First-principles data

- trigonal Li3DySb2 (space group P-3m1, trigonal): PBEsol, harmonic mean force constant of Sb by PBEsol 95 N/m
- hexagonal PrPtSb (space group P63mc, hexagonal): PBEsol, harmonic mean force constant of Sb by PBEsol 158 N/m